Calculated properties

Formula; Functional; Remark; Enthalpy of formation [eV atom⁻¹]
B11 TiAu; optB88-vdW; doubtful: it includes the strain energy of another functional's geometry; -0.45